DFT results

Crystal & Case & Functional & Remark & Ru 3d5/2 core-level binding energy (CLBE, Fermi-level reference, aligned to one measured peak) [eV] & Ru 3d5/2 chemical shift referenced to the substrate's own Ru 3d5/2 line [eV] \\
\hline
bare Ru(0001) & surface Ru atom (bonded to 9 Ru, and to N of the adsorbate; 0.1 Å above the adsorbate-free surface's top heavy atom) beside intact adsorbed NEt3, coverage 0.99 per nm² & RPBE ΔSCF on r2SCAN+rVV10 geometries & its lab check passed, but had no case like this & 279.75 & -0.24 \\